DFT (PBEsol) predicts that hexagonal BK3O3 (P63/m) (with the lattice vectors of Tl3BO3) (remark: without LO-TO splitting) has a highest optical phonon frequency at Γ of 1274 cm-1.

HISS predicts that rhombohedral BiBr6KNa2 (R3) (+0.8% (0001) biaxial strain) has an average volume per atom of 34.5 Å³ per atom.